formula, space group, system, method, remark, me* [m0], experiment
Ag₅Cl₂PS₄, Amm2, "(010) biaxial strain, ε = +1.6%", DFT (LDA), -, 0.23, -
LaScSi2O7, C2, "-3% biaxial strain in the (001) plane, other dimensions held", DFT-PBE, -, 2.38, -
Bi₂GeS₇Sb₂, P3m1, -, vdW-DF-cx, -, 0.23, -
lonsdaleite (C), -, "(0001) biaxial strain, ε = +2%", DFT-PBE, -, 0.39, "unstrained C (diamond, Fd-3m): electron mass = 0.386 m_e (single crystal, conductivity, time-resolved cyclotron resonance)"
AlHO₂, Cmc2₁, "(010) in-plane biaxial strain of +1.6%, no out-of-plane cell relaxation", PBE+D3(BJ), -, 0.42, -
AlGaInSb₃, Cm, -, DFT-PBEsol, doubtful: the gap is so narrow that the bands may be inverted, 0.02, -
Al₂HfO₆Pb, P4/mmm, -, MS2, -, 0.49, -
AlGaInN₃, P3m1, -, DFT-PBEsol, -, 0.28, -